Simulation summary

When n-type carriers in K2LiBO3 (C2) is calculated with r2SCAN + spin-orbit coupling, the S (900 K, doping 1e+18 cm⁻³) is -558 μV/K, the S (900 K, doping 1e+19 cm⁻³) is -361 μV/K and the S (900 K, doping 1e+20 cm⁻³) is -175 μV/K. We ran r2SCAN meta-GGA on AgScF4 (P2_1/c) and found that its average frequency weighted by the Ag partial VDOS is 73 cm⁻¹, its average frequency weighted by the Sc partial VDOS is 299 cm⁻¹ and its average frequency weighted by the F partial VDOS is 262 cm⁻¹.